Calculated properties

- amorphous Si3N4 terminated with 4.3 F atoms and 4.3 NH groups per nm², etch step (*N)2(*NH)SiF + CHF3(g) → (*N)2SiF2 + *NH(CHF2) (CHF3 breaking the Si-N back bond (to *NH)), at the Si atom initially bonded to one F (1.59 Å) and three N (1.69, 1.80, 1.84 Å), 1.69 Å bond cleaved, 1.16 nm² surface cell: r2SCAN+rVV10 (remark: not checked against measurements; its edge-sharing tetrahedra may be unusually reactive; one patch of a glass that a learned potential made; one site of one small amorphous model; other bonds change too; the surface is metastable, as it has a lower form) product energy minus the sum of the isolated reactant energies -2.84 eV
- AlH(CH3)* → AlH* + CH3* on D0₂₃ ZrAl3(110) (Al-terminated): rev-vdW-DF2 (remark: this method puts whole depositions too far uphill) energy of reaction with all species adsorbed separately 0.40 eV
- reaction Al(CH3)3* → Al(CH3)2* + CH3* on Al-terminated RuAl(100) precovered with 1.9 dmbd per nm², 1.61 nm² cell, dmbd: 2,3-dimethylbutadiene: r2SCAN+rVV10//rev-vdW-DF2 (remark: this method puts whole depositions too far uphill; the program warned about an electronic state) energy of reaction with all species adsorbed separately -0.09 eV
- CH2CCC* dissociation into CH2C* and C2* on the Co/Si-terminated CoSi2(110) surface: optB88-vdW//rev-vdW-DF2 (remark: not checked against measurements) energy of reaction with all species adsorbed separately 0.60 eV
- clean β-Ga2O3(010) surface, etch step (*F)(*O)2(*OH)GaF2 → the surface without it + GaF3(g) (GaF3 leaving; once the site has reacted with 3 HF), 1.37 nm² surface cell: RPBE//r2SCAN+rVV10 (remark: not checked against measurements; it's only for a move to another site; the surface is metastable, as it has a lower form) ΔE to the adsorbed products, before desorption 0.08 eV
- bare (110) facet of GaP, etch step SF4(g) → F (on 1 Ga) + SF3 (on 1 P) (SF4 breaking its S-F bond), 1.25 nm² surface cell: HSE06-D3(BJ)//r2SCAN+rVV10 (remark: not checked against measurements) reaction energy with the separated reactants as the zero of energy -0.85 eV
- the reaction Ni(CO)4* → Ni(CO)3* + CO* on Si-terminated NiSi2(111) precovered with 15.6 Ni per nm², 1.15 nm² cell: r2SCAN+rVV10//rev-vdW-DF2 (remark: this method puts whole depositions too far uphill; an adsorbed state may be short-lived; it may split as it lands) energy of reaction with all species adsorbed separately -2.89 eV
- hydroxylated (0001) slab of hexagonal La2O3 bearing 10.0 OH per square nanometer of surface, reaction O-H* + WF6 → O-WF5* + HF (first ligand exchange), 1.20 nm² surface cell: ωB97M-V//r2SCAN+rVV10 (remark: not checked against measurements; other bonds change too) reaction energy from separated reactants to separated products -2.48 eV, reaction energy ΔE, separated reactants → adsorbed products (before desorption) -3.03 eV, ΔE_des of the gaseous product 0.55 eV
- the reaction Si2H6* → SiH3SiH2* + H* on Ru(0001) precovered with 5.9 Cl per nm², 1.02 nm² cell: rev-vdW-DF2 (remark: not checked against measurements; an adsorbate has partly split; it may split as it lands) energy of reaction with all species adsorbed separately -0.56 eV
- surface reaction CH2CHC* → CHCHC* + H* over η2-CuAl(001) (Al/Cu termination, b < c < a setting): r2SCAN+rVV10//rev-vdW-DF2 (remark: not checked against measurements) energy of reaction with all species adsorbed separately 0.61 eV
- reaction H2* → 2 H* on Mo(321) precovered with 1.8 PhEt per nm², 1.67 nm² cell, PhEt: ethylbenzene: r2SCAN+rVV10//rev-vdW-DF2 (remark: not checked against measurements; it may split as it lands) energy of reaction with all species adsorbed separately -1.32 eV
- reaction Ti(CH3)2(Cp)* → Ti(CH3)2* + (Cp)* on Si-terminated TiSi(210) (axes b < c < a): r2SCAN+rVV10//rev-vdW-DF2 (remark: this method puts whole depositions too far uphill) energy of reaction with all species adsorbed separately 0.61 eV
- vitreous SnO2, reaction Sn-O + NH3 → Sn-NH2 + H-O of one molecule with one Sn-O bond, for one representative 2.07 Å Sn–O bond, attacked Sn coordinated by 5 O, leaving O by 3 Sn, at 113° and 128° to the breaking bond: rev-vdW-DF2 on r2SCAN+rVV10 geometries (remark: the same calculation in r2SCAN+rVV10 missed its lab check on reaction energies; a learned potential made the glass; other bonds change too; the search is unsure in glasses with a metal; the attacked bond doesn't fully break; includes a lasting rearrangement of the glass) reaction energy ΔE referenced to the isolated molecule and the bare glass, negative if favorable 2.45 eV
- the reaction SiCH3* → CH3* + Si* on Al/Cu-terminated θ-CuAl2(101): rev-vdW-DF2 (remark: not checked against measurements) energy of reaction with all species adsorbed separately 0.06 eV
- otherwise clean AlAs(110), reaction C2H5* + H* → C2H6(g) (recombinative desorption) at two bonded surface atoms (Al-C2H5 and As-H), 1.36 nm² cell: RPBE//r2SCAN+rVV10 (remark: not checked against measurements) overall reaction energy, products separated -0.56 eV, ΔE_rxn (adsorbed products, before desorption) -0.39 eV, ΔE_des of the gaseous product -0.17 eV
- amorphous GeSe, reaction Ge-Ge + H2S → Ge-SH + H-Ge of one molecule with one Ge-Ge bond, lowest found in a search over such bonds: PBE0-D3(BJ) on r2SCAN+rVV10 geometries (remark: the same calculation in r2SCAN+rVV10 missed its lab check on reaction energies; a learned potential made the glass) reaction energy ΔE referenced to the isolated molecule and the bare glass, negative if favorable 0.15 eV
- Ge(111), with one H on each top Ge atom, etch step (*Ge)SiI3 + I(g) → *Ge• + SiI4(g) (I• breaking the last Si-Ge back bond, from the Si side), 1.25 nm² cell: HSE06-D3(BJ)//r2SCAN+rVV10 (remark: not checked against measurements; its electronic state is in doubt; without the halogen atom's spin-orbit coupling) reaction energy from the separated reactants to the separated products 0.32 eV, reaction energy before product desorption, relative to the separated reactants -0.42 eV
- F/Si0.5Ge0.5(100)-(2×1) at a coverage of one F on each dimer atom, etch step (*Ge)(*Si)GeF2 + F2(g) → (*Ge)GeF3 + *SiF (F2 breaking the Ge-Si back bond; once the site has reacted with 1 F2), Ge site (starting bonds F 1.72, F 1.78, Si 2.40, Ge 2.43 Å) whose 2.40 Å bond is broken, cell area 1.22 nm²: HSE06-D3(BJ)//r2SCAN+rVV10 (remark: not checked against measurements; a ligand bridges two atoms, which the equation doesn't show; one random arrangement of the alloy; other bonds change too) product energy minus the sum of the isolated reactant energies -5.55 eV
- HCOO(ads) → CO2(ads) + H(ads) on the Ir(100) surface: optB88-vdW//rev-vdW-DF2 (remark: not checked against measurements) energy of reaction with all species adsorbed separately 0.20 eV
- reaction HfH(cyclo[CCHCHCHCH])(NH)Cl* → HfH(cyclo[CCHCHCHCH])Cl* + NH* on Hf/N-terminated HfN(100): rev-vdW-DF2 (remark: this method puts whole depositions too far uphill) energy of reaction with all species adsorbed separately 1.32 eV
- borophosphosilicate glass (Si28B6P4O75, B:P:Si = 3:2:14), reaction B-O + H2S → B-SH + H-O of one molecule with one B-O bond, avg. over 3 typical bond sites: r2SCAN+rVV10 (remark: this method missed its lab check on reaction energies; the glass is a bond-switching model; at some sites the attacked bond doesn't fully break) reaction energy ΔE referenced to the isolated molecule and the bare glass, negative if favorable 0.87 eV
- α-Al2O3 (1-102) surface without adsorbates, etch step *OH + *OH → *O + H2O(g) (H2O forming from OH and a neighbouring OH; once the site has reacted with 2 HBr), 1.22 nm² surface cell: r2SCAN+rVV10 (remark: not checked against measurements; other bonds change too; the initial surface may have a lower form) reaction energy (to the separated products, at the best site found) 2.92 eV
- α-cristobalite SiO2(101) with 4.9 single silanols per nm², reaction O-H* + V(NEtMe)4 → O-V(NEtMe)3* + HNEtMe (first ligand exchange), 1.63 nm² cell: r2SCAN+rVV10 (remark: not checked against measurements; other bonds change too) reaction energy from separated reactants to separated products -1.32 eV, reaction energy ΔE, separated reactants → adsorbed products (before desorption) -1.97 eV, ΔE_des of the gaseous product 0.65 eV
- reaction Mo(CH3C(CH2)(CH3)N)((CH3)3CN)* → Mo((CH3)3CN)* + CH3C(CH2)(CH3)N* on Si-terminated Mo5Si3(110): RPBE//rev-vdW-DF2 (remark: this method puts whole depositions too far uphill) energy of reaction with all species adsorbed separately 0.50 eV
- bare (110) facet of InAs, etch step (*As)(*AsCl)(*Cl)2InCl → the surface without it + InCl3(g) (InCl3 leaving; once the site has reacted with 3 Cl2), 1.57 nm² surface cell: r2SCAN+rVV10 (remark: not checked against measurements) energy of reaction with the products at infinite separation 1.32 eV
- SiF3CH3* → SiF2CH3* + F* on the Mo/Si-terminated (110) surface of tetragonal MoSi2: rev-vdW-DF2 (remark: not checked against measurements) energy of reaction with all species adsorbed separately -0.06 eV
- vitreous Si4O5N2, reaction Si-O + HBr → Si-Br + H-O of one molecule with one Si-O bond, lowest value found among bonds of this type: r2SCAN on r2SCAN+rVV10 geometries (remark: the same calculation in r2SCAN+rVV10 missed its lab check on reaction energies; a learned potential made the glass) reaction energy ΔE referenced to the isolated molecule and the bare glass, negative if favorable -0.10 eV
- otherwise clean InSb(110), reaction CH3* + H* → CH4(g) (recombinative desorption) at two top atoms that face each other across a trough (In-CH3 and Sb-H), 1.80 nm² cell: HSE06-D3(BJ)//r2SCAN+rVV10 (remark: not checked against measurements) overall reaction energy, products separated -1.00 eV, ΔE_rxn (adsorbed products, before desorption) -1.24 eV, ΔE_des of the gaseous product 0.24 eV
- SiF(ads) → F(ads) + Si(ads) on Si-terminated HfSi(210) in the b < c < a axis setting: rev-vdW-DF2 (remark: not checked against measurements) energy of reaction with all species adsorbed separately -0.62 eV
- step in which adsorbed NiCl2 and adsorbed Si react to give adsorbed NiCl and adsorbed SiCl on Ni(111): r2SCAN+rVV10//rev-vdW-DF2 (remark: this method puts whole depositions too far uphill) energy of reaction with all species adsorbed separately 0.22 eV
- the reaction Si3H8* → SiH3SiHSiH3* + H* on Si-terminated NbSi2(10-12) precovered with 7.8 CH3O per nm², 1.53 nm² cell: r2SCAN+rVV10//rev-vdW-DF2 (remark: not checked against measurements; the surface itself rearranges; an adsorbed state may be short-lived; it may split as it lands; the layer rearranges into a higher form than its reference, and a lower one may exist) energy of reaction with all species adsorbed separately 0.67 eV
- amorphous WO3, reaction W-O + H2S → W-SH + H-O of one molecule with one W-O bond, lowest found in a search over such bonds: r2SCAN on r2SCAN+rVV10 geometries (remark: the same calculation in r2SCAN+rVV10 missed its lab check on reaction energies; a learned potential made the glass; its cells are open ones, with large voids; the search is unsure in glasses with a metal; the attacked bond doesn't fully break) reaction energy ΔE referenced to the isolated molecule and the bare glass, negative if favorable -0.78 eV